DFT results

| formula | space group | case | experiment | theory | remark | result |
|---|---|---|---|---|---|---|
| Cs2MgPbAsP | Pmm2 | - | - | PET-MAD-S 1.6 (machine-learned potential) | - | E_mix (ref. Cs2MgPbP2 and Cs2MgPbAs2, both P-4m2) -3.545 meV/atom |
| Li2MnTeO6 | R3 | - | - | HSE06 hybrid DFT | - | calculated widest gap in the density of states around E_F 2.944 eV; calculated gap between the highest occupied and lowest unoccupied levels 2.944 eV; largest local magnetic moment (spin contribution) 2.747 Bohr magnetons |
| Mg6YAg4 | P-6m2 | V_Ag^{0} defect (9-fold site), supercell of 33 atoms | - | rev-vdW-DF2 | - | density of electronic states g(E) within roughly 0.4 eV on either side of the Fermi level 0.444 states/eV per atom |
| Zn4HfSnO8 | P2/m | N_O defect (next to 2 Sn and 2 Zn), 1 of 16 replaced | - | r2SCAN meta-GGA | - | cell parameter a 5.212 Å; length of lattice vector b 3.252 Å; c lattice constant 9.651 Å; mean dopant–neighbour distance over the 4 closest atoms 2.100 Å; change in average atomic volume 0.525 % |
| Y3Ir2Ga9 | C2/m | O_i^{0} defect, 28-atom host supercell, chemical potentials taken from the elemental phases | - | r2SCAN meta-GGA | - | defect formation energy -2.38 eV |
| pyrite IrO2 | - | H_O defect, with 3.12% hydrogen | - | vdW-DF2 | - | density of electronic states g(E) within roughly 0.4 eV on either side of the Fermi level 0.598 states/eV per atom |
| Nb8Au | I4/mmm | - | - | MACE-MPA-0 (machine-learned potential) | - | average volume per atom 18.1 A^3/atom |
| Sc6In2O(111) | Fm-3m | 20.5 Å thick | - | r2SCAN meta-GGA | - | density of electronic states g(E) within roughly 0.2 eV on either side of the Fermi level 1.176 states/eV per atom |
| CdZn4Se2Te3(010) | Cm | 8.5 Å thick | - | HSE06 hybrid DFT | - | EA 3.41 eV |
| NiWO4 | P2/c | Cu substituting for Ni, 1 in 4 | undoped NiWO4 (wolframite, P2/c): band gap = 2.97 eV | PBE0-1/3 | doubtful | calculated widest gap in the density of states around E_F 4.435 eV; calculated gap between the highest occupied and lowest unoccupied levels 4.435 eV; total magnetic moment per cell 5 Bohr magnetons; largest local magnetic moment (spin contribution) 1.747 Bohr magnetons |
| Zn2GeO4 | I41/amd | B_Ge defect, 1 of 4 replaced | - | DFT (PBEsol) | doubtful: the moment doesn't fit the electron count, so bands are partly filled on this k-mesh | total magnetic moment per cell 0.571 Bohr magnetons; largest local magnetic moment (spin contribution) 0.072 Bohr magnetons |
| Ba3Zr2TaO9 | P-3m1 | F_O defect (next to 2 Zr), 1 of 18 replaced | - | r2SCAN meta-GGA | - | density of electronic states g(E) within roughly 0.4 eV on either side of the Fermi level 0.223 states/eV per atom |